{"formula": "interstitial H near the interface of amorphous SiO2 on amorphous InGaZnO4 (model 2)", "case": "amorphous SiO2 layer, 4.0 Å away from interface 2, bonded to 1 oxygen when the charge is +1 and to 1 silicon when it is -1", "xc": "HSE06", "remark": "one site in one model; a metastable level; this method missed its lab check", "Fermi level above the amorphous InGaZnO4 VBM at which charge states 0 and -1 have equal formation energy [eV]": 2.53, "E_C − E_t (0/-1, a-InGaZnO4) [eV]": 0.09, "Fermi level above the amorphous SiO2 VBM at which charge states 0 and -1 have equal formation energy [eV]": 3.48, "E_C − E_t (0/-1, a-SiO2) [eV]": 3.99}
{"formula": "N-decorated O vacancy near the interface of amorphous Al2O3 on amorphous InGaZnO4", "case": "a-Al2O3 side of interface 1, d = 1.2 Å", "xc": "HISS", "remark": "one site in one model; one charge is only metastable; the glass itself may hold the carrier; includes a wider rearrangement of the stack; the same calculation in HSE06 missed its lab check", "Fermi level above the amorphous InGaZnO4 VBM at which charge states +2 and +1 have equal formation energy [eV]": 3.67}
{"formula": "oxygen vacancy near the a-HfO2/a-InGaZnO4 interface", "case": "d = 2.4 Å from interface 1 into a-InGaZnO4, first shell 1 Ga / 2 In / 1 Zn", "xc": "HSE06", "remark": "one site in one model; one charge is only metastable; the glass itself may hold the carrier; includes a wider rearrangement of the stack; not converged with the cell's size; a lower structure may be missing; this method missed its lab check", "Fermi level above the amorphous InGaZnO4 VBM at which charge states +2 and +1 have equal formation energy [eV]": 3.58, "E_C − E_t (+2/+1, a-InGaZnO4) [eV]": -0.96, "Fermi level above the amorphous HfO2 VBM at which charge states +2 and +1 have equal formation energy [eV]": 3.33, "E_C − E_t (+2/+1, a-HfO2) [eV]": 2.23, "Fermi level above the amorphous InGaZnO4 VBM at which charge states +2 and 0 have equal formation energy [eV]": 2.98, "E_C − E_t (+2/0, a-InGaZnO4) [eV]": -0.36}